| Formula | Space group | Case | Theory | Remark | Result | lab value |
|---|---|---|---|---|---|---|
| MnFe2ZnN | P4/mmm | - | HSE | - | net magnetic moment μ 1.72 μ_B/atom | - |
| Ru2Cu2Co | Immm | - | GGA-PBEsol | - | polycrystalline longitudinal sound velocity 5.818 km/s; S-wave velocity of the polycrystalline material 2.992 km/s; Debye characteristic temperature from elastic data 435.1 K | - |
| Mg2ScWS6 | R3 | - | r2SCAN+D3(BJ)-ATM | - | heat of formation -1.35 eV/atom | - |
| CdZnSeTe | I2_12_12_1 | - | PET-MAD-S 1.6+D3(BJ) (machine-learned potential) | - | heat of formation -0.66 eV/atom | - |
| Ni4Mg2In5Sn | P-42m | - | r²SCAN | - | calculated electronic band gap 0.00 eV | - |
| HBr phase III | Cmc21 | at 1 GPa | rVV10 | - | calculated electronic band gap 4.14 eV | - |
| Mg3HgS4 | Cmmm | - | PET-OMat-S (machine-learned potential) | without LO-TO splitting | highest phonon wavenumber at q = 0 (without LO–TO splitting) 302 1/cm | - |
| LiSnAs | R-3m | biaxially strained by -3% in the (10-10) plane | GGA-PBEsol | - | calculated electronic band gap 0.00 eV | - |
| TaNi3 | Pm-3m | - | RPA@r2SCAN | - | heat of formation -0.17 eV/atom | - |
| RbSc2Cl7 | Cmmm | biaxially strained by +1.5% in the (001) plane | r²SCAN | - | static dielectric constant ε_0 17.1 | - |
| SrAl2PtPb | I4mm | - | r2SCAN+SOC | - | heat of formation -0.73 eV/atom | - |
| CoNiCu | I4mm | - | SevenNet-0 (machine-learned potential) | - | heat of formation 0.09 eV/atom | - |
| ScGe2GaSeS4 | Cm | - | DFT-LDA | - | volume per atom 19.7 Å^3/atom | - |
| V2O | P-3m1 | on the lattice of Ti2O | MS-B86bl | - | DOS near E_F (about ±0.2 eV) 1.356 states/eV per atom; ⟨v_F⟩ 2.528 10⁵ m/s | - |
| germanium disulfide (GeS2) | Fdd2 | - | DFT-LDA | doubtful: it includes the strain energy of another functional's geometry | heat of formation -0.37 eV/atom | GeS2 (phase not stated): formation enthalpy -125.4 kJ/mol (298 K) |
| InGa2AlP4 | P-4m2 | - | r²SCAN | - | volume per atom 21.6 Å^3/atom | - |
| V2Os | P-3m1 | - | r²SCAN | - | volume per atom 13.3 Å^3/atom | - |
| Sn2SiSe6 | R-3 | lattice parameters set to Sn2GeSe6 values | r2SCAN+D3(BJ) | - | softest optical mode frequency at q = 0 (negative if unstable) 60.27 1/cm | - |
| NbIrSi | F-43m | - | DFT-LDA | - | electron effective mass m* 0.18 m_0 | - |
| Mg3ZrAu4 | Im-3m | - | DFT-LDA | - | DOS near E_F (about ±0.2 eV) 0.633 states/eV per atom | - |
| Pt2NiAl | P4/mmm | - | r²SCAN | without LO-TO splitting | highest phonon wavenumber at q = 0 (without LO–TO splitting) 278 1/cm | - |
| LuScCu2O4 | P-3m1 | - | r2SCAN+D3(BJ) | - | volume per atom 13.5 Å^3/atom | - |
| Li3MoO3F3 | R3 | at 4.5 GPa | GGA-PBEsol | - | static dielectric constant ε_0 9.1 | - |
| ordered PtSe0.5S0.5 | Fmmm | under uniaxial strain of -0.75% in the [100] direction | GGA-PBEsol | without LO-TO splitting | highest phonon wavenumber at q = 0 (without LO–TO splitting) 400 1/cm | - |
| B33 ZrNi | Cmcm | - | DFT-LDA | - | DOS near E_F (about ±0.2 eV) 0.685 states/eV per atom; ⟨v_F⟩ 3.223 10⁵ m/s | - |
| Ta3Nb3Ru2 | I4mm | - | mBEEF | - | DOS near E_F (about ±0.4 eV) 0.595 states/eV per atom; alloy formation enthalpy from the P4/mmm parent compounds Ta3Ru and Nb3Ru 6.869 meV per atom | - |
| TaAu | P2_1/m | lattice parameters set to VAu values | PET-OMAD-S (machine-learned potential) | without LO-TO splitting | highest phonon wavenumber at q = 0 (without LO–TO splitting) 233 1/cm | - |
| Cu3AsSe4 | I-42m | - | DFT-LDA | - | volume per atom 21.2 Å^3/atom | - |
| Cu2FeBr4 | I-42m | - | HSE03 | - | volume per atom 27.3 Å^3/atom | - |
| MgLaSn2 | P4/mmm | - | HSE | without LO-TO splitting | highest phonon wavenumber at q = 0 (without LO–TO splitting) 195 1/cm | - |
| Rb2NaInI2Cl2 | P2/m | - | vdW-DF3-opt2 | - | volume per atom 37.6 Å^3/atom | - |
| Ag2SO2 | Fdd2 | - | TM | - | DOS near E_F (about ±0.4 eV) 0.422 states/eV per atom | - |